Computed values

Pca2₁ ZrO2 with 6.25% Ce on the cation sites, film orientation (111), biaxial strain 0%, one Zr30Ce2O64 SQS, switching path: uniform, via tetragonal; LDA (remark: the same calculation in r2SCAN+rVV10 missed its lab check; real films switch at far lower fields); Ec,int from the path's maximum slope, forward direction 8.2 MV/cm; backward intrinsic coercive field (maximum-slope estimate from the switching path) 8.2 MV/cm
Lu-doped wurtzite AlN with Lu on 16.7% of cation sites, (0001) epitaxial film, biaxial strain of -2%, alloy modelled by one Al40Lu8N48 SQS, spatially uniform P reversal passing through hexagonal BN-like layers; r2SCAN+rVV10 (remark: this method missed its lab check; real films switch at far lower fields); Ec,int from the path's maximum slope, forward direction 42.5 MV/cm; backward intrinsic coercive field (maximum-slope estimate from the switching path) 42.2 MV/cm
HfO2 in the polar orthorhombic Pca2_1 structure with Ce replacing 6.25% of the cations, the dopants filling adjacent (001) cation planes of the polar phase in turn, mechanically free, Hf30Ce2O64 cell, homogeneous polarization reversal along the pathway through the tetragonal polymorph; r2SCAN+rVV10 (remark: this method missed its lab check; real films switch at far lower fields); Ec,int from the path's maximum slope, forward direction 16.2 MV/cm; backward intrinsic coercive field (maximum-slope estimate from the switching path) 16.5 MV/cm
polar orthorhombic HfO2 (S.G. 29, Pca21), 1.56% O site vacancies, uncompensated, (111) film at +2% biaxial strain, Hf32O63 cell, uniform polarization reversal with oxygen crossing the cation planes, through Pbcm; PBEsol (remark: the same calculation in r2SCAN+rVV10 missed its lab check; real films switch at far lower fields); Ec,int from the path's maximum slope, forward direction 17.9 MV/cm; backward intrinsic coercive field (maximum-slope estimate from the switching path) 17.8 MV/cm
scandium-doped Hf0.5Zr0.5O2 in the polar Pca2_1 phase, Sc on 6.25% of cation sites with compensating V_O on 1.56% of O sites, Hf15Zr15Sc2O63 SQS (one configuration), (111) film strained biaxially by -1%, collective polarization reversal with role reversal of polar and spacer layers; r2SCAN+rVV10 (remark: this method missed its lab check; real films switch at far lower fields); Ec,int from the path's maximum slope, forward direction 11.6 MV/cm; backward intrinsic coercive field (maximum-slope estimate from the switching path) 10.8 MV/cm
polar orthorhombic (Pca21) Hf0.5Zr0.5O2 with Mg on 3.12% of the cation sites and compensating vacancies on 1.56% of the O sites, (111) film at -3% biaxial strain, one quasi-random Zr16Hf15MgO63 cell, uniform polarization reversal with the polar and spacer layers swapping roles; LDA (remark: the same calculation in r2SCAN+rVV10 missed its lab check; real films switch at far lower fields); Ec,int from the path's maximum slope, forward direction 10.0 MV/cm; backward intrinsic coercive field (maximum-slope estimate from the switching path) 6.8 MV/cm
polar o-phase of HfO2 (Pca2_1) with Si substituting 6.25% of the cations and 1.56% of the O sites left vacant without charge compensation, cell relaxed to zero stress, single Hf30Si2O63 SQS, all units switched together through Pbcm, oxygen penetrating the cation planes; PBEsol (remark: the same calculation in r2SCAN+rVV10 missed its lab check; real films switch at far lower fields); Ec,int from the path's maximum slope, forward direction 22.3 MV/cm; backward intrinsic coercive field (maximum-slope estimate from the switching path) 18.2 MV/cm
yttrium-doped Hf0.5Zr0.5O2 in the polar Pca2_1 phase, Y on 6.25% of cation sites with compensating V_O on 1.56% of O sites, biaxially strained (-2%) (001) film, single Hf15Zr15Y2O63 SQS, coherent polarization reversal, O-crossing path through Pbcm (cation planes traversed); r2SCAN (remark: the same calculation in r2SCAN+rVV10 missed its lab check; real films switch at far lower fields); Ec,int from the path's maximum slope, forward direction 18.3 MV/cm; backward intrinsic coercive field (maximum-slope estimate from the switching path) 17.7 MV/cm